At the DFT-r2SCAN level, oxygen vacancy with 2 incorporated hydrogen atoms near the interface of amorphous Al2O3 on amorphous SiO2 (a-Al2O3 side of interface 1, d = 1.2 Å) (remark: one site in one model; includes a wider rearrangement of the stack; an unsure charge correction; a lower structure may be missing; not checked against measurements) shows a reaction energy of passivation with H2 as the atomic reservoir, E_F at midgap of amorphous Al2O3 (negative if exothermic) of 0.44 eV. According to DFT-r2SCAN, C on N's site with added H near the interface of pseudomorphic Al0.25Ga0.75N on GaN(0001) (4.2 Å into the GaN from interface 1, the Ga face, (0001), of GaN against Al0.25Ga0.75N) (remark: one site in one model; not checked against measurements) has a passivation energy ΔE_pass w.r.t. molecular H2 at E_F − E_VBM = E_g/2 in GaN (< 0 if exothermic) of -0.09 eV. According to DFT-r2SCAN, Si on Hf's site with added H near the interface of amorphous HfO2 on amorphous InGaZnO4 (2.6 Å into the amorphous HfO2 from interface 1) (remark: one site in one model; includes a wider rearrangement of the stack; its depth differs with its charge; not checked against measurements) has a reaction energy of passivation with H2 as the atomic reservoir, E_F at midgap of amorphous InGaZnO4 (negative if exothermic) of -2.26 eV. According to DFT-HSE06, Si on Zn's site with added H near the interface of amorphous Al2O3 on ZnO(11-20) (in the ZnO, 2.4 Å away from interface 1) (remark: one site in one model; not checked against measurements) has a passivation energy ΔE_pass w.r.t. molecular H2 at E_F − E_VBM = E_g/2 in ZnO (< 0 if exothermic) of -0.45 eV. According to HISS, an N dangling bond (backed by two Si and one Ga) with added H near the interface of Si3N4 on the polar faces of GaN (1.3 Å into the amorphous Si3N4 from interface 1, the Ga face, (0001), of GaN against Si3N4) (remark: one site in one model; a lower structure may be missing; not checked against measurements) has a passivation energy ΔE_pass w.r.t. molecular H2 at E_F − E_VBM = E_g/2 in GaN (< 0 if exothermic) of -1.75 eV. According to HISS, an S vacancy decorated with 2 H atoms in the interfacial region of amorphous SiO2 on monolayer MoS2 (1.5 Å from interface 1 in monolayer MoS2) (remark: one site in one model; not checked against measurements) has a ΔE_pass vs. H2 molecules, Fermi level at the monolayer MoS2 midgap (exothermic < 0) of -0.36 eV. At the HISS level, H added to a regular Si-Si bond near the interface of SiO2 on unstrained Si0.25Ge0.75(001) (in the Si0.25Ge0.75, 0.7 Å away from interface 2) (remark: one site in one model; not checked against measurements) shows a passivation energy ΔE_pass w.r.t. molecular H2 at E_F − E_VBM = E_g/2 in Si0.25Ge0.75 (< 0 if exothermic) of 0.99 eV. According to DFT-HSE06, Mg on Ga's site with added H near the interface of Al2O3 on GaN(0001) (at a depth of 3.5 Å in GaN, measured from interface 1 between its Ga face (0001) and Al2O3) (remark: one site in one model; its depth differs with its charge; not checked against measurements) has a passivation energy ΔE_pass w.r.t. molecular H2 at E_F − E_VBM = E_g/2 in GaN (< 0 if exothermic) of -0.61 eV. At the DFT-r2SCAN level, substitutional B on the Si site with added H near the SiO2/4H-SiC{0001} interface (3.7 Å inside 4H-SiC from interface 1, SiO2/4H-SiC on the (0001) Si face) (remark: one site in one model; not checked against measurements) shows a reaction energy of defect passivation against molecular H2, with the Fermi level half the band gap above the 4H-SiC valence band edge (positive if endothermic, negative if exothermic) of -0.40 eV. According to DFT-HSE06, O-deficient site (V_O) with added H close to the a-HfO2/a-Al2O3 interface (a-HfO2 side of interface 1, d = 5.5 Å) (remark: one site in one model; a lower structure may be missing; the passivant doesn't stay bonded at the defect; includes a wider rearrangement of the stack; an unsure charge correction; not checked against measurements) has a reaction energy of passivation with H2 as the atomic reservoir, E_F at midgap of amorphous HfO2 (negative if exothermic) of -0.50 eV.